crystal & space group & method & remark & result \\
\hline
Ce3Pr5N8 & R-3m & HSE06 & 4f moments left out & largest absolute integrated magnetization in any Ce atomic sphere 0.85 μB \\
monoclinic CaCmV2O6 & Pc, #7 & HSE06 & - & maximum magnitude of the sphere-integrated Cm moment 6.43 μB; largest absolute integrated magnetization in any V atomic sphere 1.45 μB \\